Simulation summary

| formula | space group | method | remark | mixing enthalpy with respect to P3̄m1 La₂SbBr₂ and P3̄m1 La₂AsBr₂ [meV per atom] |
|---|---|---|---|---|
| trigonal La₆SbAs₂Br₆ | P3̄1m | optB88-vdW | doubtful: it includes the strain energy of another functional's geometry | 6.482 |